Computed values

Crystal & Symmetry & System & Method & Remark & net magnetic moment μ [μB/atom] & experimental value \\
\hline
Fe7Al & I4/mmm & +2.4% biaxial strain in the (001) plane & DFT-r2SCAN & - & 2.23 & - \\
MnGeF4 & R-3m & - & r2SCAN+rVV10 & - & 0.83 & - \\
iron monostannide & P6/mmm & on the lattice of FeGe & TM & - & 0.66 & - \\
Sr2FeNbO6 & C2/m & - & PBEsol+SOC & not the ground state & 0.48 & - \\
CrPd2 & Fmmm & - & MS1 & - & 0.00 & - \\
FeCo2Ga & Fm-3m & at 6 GPa & BEEF-vdW & - & 1.25 & FeCo2Ga (Fm-3m) at ambient pressure: saturation moment per atom 1.3 μB (low temperature compared to Tc, SQUID magnetometry) \\
PuB12 & Fm-3m & +2% uniaxial strain along [001] & DFT-HSE06 & - & 0.36 & - \\
hexagonal gadolinium oxide & P-3m1 & - & DFT-HSE06 & - & 2.80 & - \\